First-principles data

| crystal | case | theory | remark | bond cleavage energy at 0 K [eV] |
|---|---|---|---|---|
| gas-phase dissociation IrMe → Ir + CH3 | - | CCSD(T)//ωB97X-D3(BJ) | not checked against measurements | 2.87 |
| gas-phase dissociation GeMeCl3 → GeCl3 + CH3 | - | PBE0-D3(BJ)//ωB97X-D3(BJ) | not checked against measurements | 3.25 |
| removal of one fluorine atom from an isolated XeF$_{4}$ molecule to leave XeF$_{3}$ | - | CCSD(T)//ωB97X-D3(BJ) | not checked against measurements | 2.51 |
| the gas-phase dissociation BH3(py) → BH3 + pyridine | py: pyridine | CCSD(T)//ωB97X-D3(BJ) | not checked against measurements | 1.36 |
| removal of one chlorine atom from an isolated ZrCl$_{3}$(NSi$_{2}$H$_{6}$) molecule to leave ZrCl$_{2}$(NSi$_{2}$H$_{6}$) | - | ωB97M-V//ωB97X-D3(BJ) | not checked against measurements | 4.97 |
| gas-phase dissociation 1-C4H8 → CH3CHCHCH2 + H | parent molecule: 1-butene | ωB97M-V//ωB97X-D3(BJ) | not checked against measurements | 3.54 |
| gas-phase dissociation GeH2(OMe) → GeH2 + OCH3 | - | CCSD(T)//ωB97X-D3(BJ) | not checked against measurements | 2.66 |
| vapor-phase CF$_{3}$CH$_{2}$CH$_{3}$ splitting into neutral CF$_{3}$ and C$_{2}$H$_{5}$ fragments | parent molecule: 1,1,1-trifluoropropane | PBE0-D3(BJ)//ωB97X-D3(BJ) | not checked against measurements | 4.12 |
| removal of one hydrogen atom from an isolated LaH$_{2}$(OH) molecule to leave LaH(OH) | - | B2GP-PLYP-D3(BJ)//ωB97X-D3(BJ) | not checked against measurements | 2.74 |
| gas-phase dissociation GaF3(NHMe2) → GaF2(NHMe2) + F | - | B2GP-PLYP-D3(BJ)//ωB97X-D3(BJ) | not checked against measurements | 5.73 |
| removal of one chlorine atom from an isolated ZrCl$_{3}$ molecule to leave ZrCl$_{2}$ | - | ωB97M-V//ωB97X-D3(BJ) | not checked against measurements | 5.27 |
| the gas-phase dissociation Ru(O)H → RuH + O | - | CCSD(T)//ωB97X-D3(BJ) | not checked against measurements; some of this molecule's thresholds have a large triples correction | 4.99 |
| removal of one hydrogen atom from an isolated IrHCl molecule to leave IrCl | - | B2GP-PLYP-D3(BJ)//ωB97X-D3(BJ) | not checked against measurements | 2.82 |
| unimolecular gas-phase decomposition of AlCl2(NCO) to AlCl2 + NCO | - | ωB97M-V//ωB97X-D3(BJ) | not checked against measurements | 5.21 |
| the gas-phase dissociation SnBr4 → SnBr3 + Br | - | ωB97M-V//ωB97X-D3(BJ) | not checked against measurements | 2.88 |
| gas-phase dissociation Ru(CO)(PMe3) → Ru(PMe3) + CO | - | B2GP-PLYP-D3(BJ)//ωB97X-D3(BJ) | not checked against measurements; a ground state's spin is unsure; spin-contaminated | 2.82 |
| gas-phase dissociation BF3(OMe2) → BF2(OMe2) + F | - | CCSD(T)//ωB97X-D3(BJ) | not checked against measurements | 7.45 |
| the gas-phase dissociation YO → Y + O | - | r2SCAN-D4//ωB97X-D3(BJ) | not checked against measurements; an atom's spin-orbit lowering may be too small | 7.37 |
| the gas-phase dissociation InCl(NEt2) → InCl + NEt2 | - | r2SCAN-D4//ωB97X-D3(BJ) | not checked against measurements | 0.58 |
| the gas-phase dissociation ZrCl4(NHMe2) → ZrCl3(NHMe2) + Cl | - | ωB97M-V//ωB97X-D3(BJ) | not checked against measurements | 4.68 |
| gas-phase dissociation GeCl2(NMe2)2 → GeCl(NMe2)2 + Cl | - | PBE0-D3(BJ)//ωB97X-D3(BJ) | not checked against measurements | 3.99 |
| gas-phase dissociation HfBr(NMe2) → HfBr + NMe2 | - | r2SCAN-D4//ωB97X-D3(BJ) | not checked against measurements; the spin-orbit correction may lower a closed shell slightly too much | 4.10 |
| gas-phase dissociation SiF2(SMe) → SiF2 + SMe | - | B2GP-PLYP-D3(BJ)//ωB97X-D3(BJ) | not checked against measurements | 1.65 |
| gas-phase dissociation PhNHMe → C7H8N (SMILES C[N]c1ccccc1) + H | parent molecule: N-methylaniline | PBE0-D3(BJ)//ωB97X-D3(BJ) | not checked against measurements | 3.65 |
| gas-phase dissociation ZrCl(NMe2)2 → ZrCl(NMe2) + NMe2 | - | B2GP-PLYP-D3(BJ)//ωB97X-D3(BJ) | not checked against measurements; a ground state's spin is unsure | 4.14 |
| gas-phase dissociation GeH3Et → GeH2Et + H | - | ωB97M-V//ωB97X-D3(BJ) | not checked against measurements | 3.57 |
| removal of one hydrogen atom from an isolated TeH(CF$_{3}$) molecule to leave Te(CF$_{3}$) | - | B2GP-PLYP-D3(BJ)//ωB97X-D3(BJ) | not checked against measurements | 2.65 |
| vapor-phase NiPr$_{2}$ splitting into neutral CH$_{3}$CHNCH(CH$_{3}$)$_{2}$ and CH$_{3}$ fragments | parent molecule: diisopropylaminyl radical | PBE0-D3(BJ)//ωB97X-D3(BJ) | not checked against measurements | 0.89 |
| gas-phase dissociation Ni(NMe2) → Ni + NMe2 | - | CCSD(T)//ωB97X-D3(BJ) | not checked against measurements; spin-contaminated | 2.44 |
| the gas-phase dissociation OsOF2 → OsOF + F | - | r2SCAN-D4//ωB97X-D3(BJ) | not checked against measurements | 5.18 |
| removal of one oxygen atom from an isolated MoO$_{2}$Cl$_{2}$(AsH$_{3}$) molecule to leave MoOCl$_{2}$(AsH$_{3}$) | - | PBE0-D3(BJ)//ωB97X-D3(BJ) | not checked against measurements; a ground state's spin is unsure | 5.43 |
| gas-phase dissociation CHCl=CHCl → CHCl + CHCl | parent molecule: (Z)-1,2-dichloroethylene | r2SCAN-D4//ωB97X-D3(BJ) | not checked against measurements; a ground state's spin is unsure | 6.44 |